compound & symmetry & case & theory & remark & result \\
\hline
(101) surface of α-cristobalite SiO2 with 4.9 Q³ silanols/nm² & - & band of the bend of OH bonded to Hf (mixed with the bend of OH bonded to Hf and Si; Hf-O stretch of OH bonded to Hf; the lower in wavenumber of 2 such; one mode per cell) at the reacting site after the step Hf-O-H* + SiMe3(NMe2) → Hf-O-SiMe3* + HNMe2 (earlier: HfCl4 binds at O-H and loses Cl as HCl, then H2O replaces the grafted group's Cl with OH, releasing HCl (three times)), 1.6 nm² cell & r2SCAN+rVV10 & such values missed their lab check in r2SCAN+rVV10; the product may have lower forms; less sure, as it couples to atoms that were held & band position (harmonic approximation) 521 cm⁻¹ \\
Si(100)-(2×1), with one NH2 and one H on each dimer, and every NH2 on the same side of the row & - & band of the rock of NH2 bonded to Hf and Si (mixed with the twist of NH2 bonded to Hf and Si; one mode per cell) at the reacting site after the step N-H* + Hf(NEtMe)4 → N-Hf(NEtMe)3* + HNEtMe, 1.2 nm² cell & rev-vdW-DF2 & the product may have lower forms & band position (harmonic approximation) 487 cm⁻¹ \\
hydroxylated (0001) surface of α-Al2O3 at a bridging OH coverage of 15.3 nm⁻² & - & band of the bend of CH bonded to two C and Ru (the 2nd highest in wavenumber of 7 such; one mode per cell) at the reacting site after the step Ru(chd)(CO)3 → Ru(chd)(CO)2* + CO (chd = 1,3-cyclohexadiene), 1.4 nm² cell & PBEsol & such values missed their lab check in r2SCAN+rVV10; the product may have lower forms & band position (harmonic approximation) 1309 cm⁻¹ \\
(0001) face of beta-Si3N4 carrying 6.0 NH2 sites and 6.0 NH sites per nm² & - & band of the N-H stretch of NH bonded to Hf and Si (one mode per cell) at the reacting site after the step N-H* + N-HfCl3* → (N)2HfCl2* + HCl (earlier: HfCl4 binds at N-H and loses Cl as HCl), 1.5 nm² cell & rev-vdW-DF2 & such values missed their lab check in r2SCAN+rVV10; the product may have lower forms & band position (harmonic approximation) 3343 cm⁻¹ \\
adsorbate-free GaN(10-10) & - & band of the antisymmetric Ga-N stretch of N bonded to three Ga and Hf (the 3rd highest in wavenumber of 3 such; one mode per cell) at the reacting site after the step HfCl4 → HfCl3* + Cl*, 1.0 nm² cell & rev-vdW-DF2 & the product may have lower forms; less sure, as it couples to atoms that were held & band position (harmonic approximation) 536 cm⁻¹ \\
monoclinic HfO2 & P21/c & sulfur on the oxygen site paired with barium on the hafnium site (S_O–Ba_Hf), charge +4, at a 3-fold site of O, C1 symmetry, local vibrational mode: the 3rd highest of 3, mainly a stretch of O-S & RPBE at r2SCAN's lattice & its lab check passed, but had no case like this; may lie within the host's longitudinal optical band & harmonic wavenumber ν̃ 805 cm⁻¹ \\
InGaZnO4 (amorphous, surface OH: 6.9 nm⁻²) & - & band of the antisymmetric C-H stretch of CH3 bonded to N (the higher in wavenumber of 2 such; 2 modes per cell) at the reacting site before the step O-H* + O-SiMe2(NMe2)* → (O)2SiMe2* + HNMe2 (earlier: SiMe2(NMe2)2 binds at O-H and loses NMe2 as HNMe2), 1.2 nm² cell & rev-vdW-DF2 & such values missed their lab check in r2SCAN+rVV10; one small patch, and a learned potential made the glass & intensity-weighted average harmonic wavenumber 3014 cm⁻¹ \\